Calculated properties

DFT (LDA) run on TiO2 in its rutile form, (001) film at +0.5% biaxial strain, space group P42/mnm, the ideal rutile cell's axes a ≤ b, single domain at 0 K and fixed strain (remark: the same calculation in r2SCAN+rVV10 missed its lab check; undoped rutile TiO2 comes out much too soft) finished: average total (electronic + ionic) dielectric constant = 288, out-of-plane ε(0) = 406, static dielectric constant ε_0 in the a direction = 229, static permittivity in the b direction = 229, static ε_r along c = 406
DFT (LDA) run on perovskite-structured SrHfO3 with 1 vacancy on the Sr sublattice and 1 on the O sublattice per 8 f.u., lowest arrangement found, stress-free, space group Pm, pseudocubic axes a ≤ b ≤ c, single domain at 0 K and fixed strain (remark: the same calculation in r2SCAN+rVV10 missed its lab check) finished: average total (electronic + ionic) dielectric constant = 23.9, static dielectric constant ε_0 in the a direction = 24.1, static permittivity in the b direction = 22.9, static ε_r along c = 24.5